{"compound": "GeSi", "space_group": "P6₃/mmc, hexagonal", "method": "DFT (PBEsol)", "density of states within about 0.2 eV of the Fermi level [states/eV per atom]": 0.364, "mean Fermi velocity [10⁵ m/s]": 11.19, "shear modulus (Hill average) [GPa]": 27.72, "Young's modulus (Hill average) [GPa]": 74.75, "energy relative to the P3m1 structure [meV/atom]": 242.9}